compound & space group & case & functional & principal component of A(¹⁴N) with the smallest absolute value [MHz] & intermediate-magnitude principal value of the ¹⁴N hyperfine tensor [MHz] & A(¹⁴N) principal value (largest in magnitude) [MHz] & core-polarization contribution to the ¹⁴N isotropic hyperfine coupling constant [MHz] \\
\hline
wurtzite AlN & P63mc & S on N's site next to a vacancy of N, charge +1, spin 1/2, about C1 symmetry, nucleus: N with 4 Al at 1.87 to 1.89 Å, 3.27 Å from the atom with the most spin, mean of 2 alike & HSE06 hybrid DFT & 13.3 & 13.4 & 19.7 & -1.77 \\